First-principles data

amorphous SiO2 with 4.1 OH per nm², reaction O-H* + Mo(PhEt)2 → O-Mo(PhEt)(PhEt·H)* (Mo(PhEt)2 = bis(ethylbenzene)molybdenum) at a full inhibitor layer of trimethoxy(propyl)silane (bound by Si(nPr)(OMe)3 + H* → SiC5H13O2* + CH4O; 2.8 per nm²), 1.45 nm² cell, gas at 10 Pa
functional: transition-state theory on HSE06-D3(BJ)//r2SCAN+rVV10
remark: not checked against measurements; an unconfirmed saddle; one patch of a glass that a learned potential made; the product can fall back, so it assumes a further step that takes 1 s; the slab has a lower form; with estimated vibrations
log₁₀ of the net reaction rate per surface site (s⁻¹) at 150 °C, side reactions ignored: -48.8
log₁₀ of the net reaction rate per surface site (s⁻¹) at 250 °C, side reactions ignored: -42.4
log₁₀ of the net reaction rate per surface site (s⁻¹) at 350 °C, side reactions ignored: -38.1

monoclinic HfO2, substitutional Be impurity at the Hf site, charge -2, atom: Hf with 7 O at 2.02 to 2.28 Å and 1 Be at 2.61 Å, 2.6 Å from the defect
functional: HSE06 ΔSCF on r2SCAN geometries
remark: such values missed their lab check, which had only other elements; the frozen core may make Hf's shifts 10 to 20% too large
Hf 4f BE shift vs. pristine crystal: -0.34 eV

amorphous mixed oxide of indium, gallium and zinc in the atomic proportions 4:1:1, O atom (bonded to 3 In and 1 Zn; 3.16 Å from the defect) at an O vacancy holding one H (charge +1; as H on metal; the missing O was bonded to 3 In and 1 Ga; nearest metals In at 2.2 Å, In at 2.2 Å, In at 2.3 Å, Ga at 2.4 Å and In at 3.1 Å)
functional: r2SCAN meta-GGA
remark: such values missed their lab check; a learned potential made the glass
C_Q(¹⁷O): 2.78 MHz
asymmetry parameter of the nuclear quadrupole interaction: 0.54

Cu (Fm-3m), substitutional Te on the Cu site at the maximum of the generalized stacking fault energy (GSFE) curve for 1/2[1-10] slip on the (110) plane
functional: r2SCAN meta-GGA
QTAIM charge of Te in the site adjacent to the fault plane: -0.10 e
d_NN(Te), site closest to fault plane: 2.469 Å
QTAIM charge of Te at a site remote from the fault: -0.15 e
Te nearest-neighbour distance far from the fault plane: 2.625 Å
relaxation volume far from the fault: 13.1 Å^3